DFT results

formula & symmetry & case & functional & remark & absorption onset (α = 1 μm⁻¹) [eV] \\
\hline
Ag2HgSiSe2S2 & C2 & - & r2SCAN+rVV10 with independent particles and HSE06's gap, where absorption reaches 1 per μm & by direct transitions alone, 0.20 eV above the indirect gap & 1.60 \\
TiO$_5$S & Pnma, #62 & gap: HSE06, wavelength: 589, thickness: 500 & r2SCAN with independent particles and HSE06's gap, where absorption reaches 1 per μm & - & 3.79 \\
CuGdS$_2$ & P2$_1$/c, #14 & - & r2SCAN with independent particles and HSE06's gap, where absorption reaches 1 per μm & - & 2.25 \\
pseudowollastonite-type SrSiO$_3$ & - & gap: HSE06, wavelength: 589, thickness: 500 & r2SCAN with independent particles and HSE06's gap, where absorption reaches 1 per μm & by direct transitions alone, 0.69 eV above the indirect gap & 7.14 \\
Cu2MgSiSeS3 & Pmn21 & - & r2SCAN+rVV10 with independent particles and HSE06's gap, where absorption reaches 1 per μm & by direct transitions alone, 0.27 eV above the indirect gap & 3.05 \\
ReCs$_2$Cl$_6$ & Fm-3m, #225 & gap: HSE06, wavelength: 589, thickness: 500 & r2SCAN+rVV10 with independent particles and HSE06's gap, where absorption reaches 1 per μm & by direct transitions alone, 0.29 eV above the indirect gap & 3.25 \\
Cs2ZrO3 & Cmcm & gap: HSE06, wavelength: 589, thickness: 500 & r2SCAN with independent particles and HSE06's gap, where absorption reaches 1 per μm & - & 5.55 \\
Y3Ge6N11 & P4bm & - & r2SCAN with independent particles and HSE06's gap, where absorption reaches 1 per μm & by direct transitions alone, 0.28 eV above the indirect gap & 4.32 \\